DFT results

With HSE06 ΔSCF on r2SCAN+rVV10 geometries, we obtain for a surface Zr atom (bonded to 6 O, and to O of the adsorbate; 1.3 Å below the adsorbate-free surface's top heavy atom; one of 2 alike) beside reacted acetylacetone (enol) (split into C5H7O2 (on Zr) and H (on O)) on clean (1̄11)-oriented monoclinic ZrO₂ surface (surface coverage 0.75 nm⁻²) (remark: its lab check passed, but had no case like this; its calibration, in a metal, may not carry over; other products may be lower; less sure for a transition metal in a compound) a core-level Zr 3d5/2 binding energy (from the vacuum level of the adsorbate-free surface, calibrated to one measured line) of 186.87 eV.